DFT results

Q: What does DFT-PBEsol give for orthorhombic Pt$_6$Rh$_4$NdLa (Immm, No. 71)?
A: The avg. distance from Nd to its 18 NNs is 3.297 Å.